Computed values

With GFN1-xTB (tight binding), we obtain for Al4PAs2Sb in I-4 a Debye characteristic temperature from elastic data of 319.4 K.

Calculations on Ge2Pb5C in Pmm2 with HISS (remark: doubtful: it relaxed to a cell whose proportions differ from the given one's by over 8%) yield a Debye characteristic temperature from elastic data of 134.5 K.